cubic SnTe
functional: r²SCAN
elastic stiffness constant C66: 18.2 GPa

Ti-Fe compound TiFe in Pm-3m
functional: r²SCAN
elastic stiffness constant C66: 93.4 GPa

rock-salt NaI
functional: r²SCAN
elastic stiffness constant C66: 8.3 GPa

zircon GdVO4
functional: r²SCAN
elastic stiffness constant C66: 14.6 GPa

orthorhombic CaGeO3 perovskite
functional: r²SCAN
elastic stiffness constant C66: 146 GPa

wolframite InTaO4
functional: r²SCAN
elastic stiffness constant C66: 76.5 GPa